Computed values

Ta(CH<sub>3</sub>C(CH<sub>2</sub>)(CH<sub>3</sub>)N)* on Si-terminated TaSi<sub>2</sub>(10-12); rev-vdW-DF2; shortest bond from adsorbate Ta to surface Si: 2.52 Å; shortest bond from adsorbate Ta to surface Ta: 3.06 Å; shortest bond from adsorbate N to surface Si: 1.75 Å; shortest bond from adsorbate N to surface Ta: 2.31 Å; longest Ta-C bond length within the adsorbate: 2.76 Å; longest C-C bond length within the adsorbate: 1.55 Å
TaCl5 adsorbed on bare Si(100), with buckled dimers (p(2×2)), coverage 0.85 per nm², intact; r2SCAN+rVV10 (remark: partly dissociated, with a bond stretched by over 18%; at best metastable, as a reacted form is lower in r2SCAN+rVV10); shortest bond from adsorbate Ta to surface Si: 2.64 Å; shortest bond from adsorbate Cl to surface Si: 2.25 Å; largest change in Ta-Cl bond length on adsorption: 0.409 Å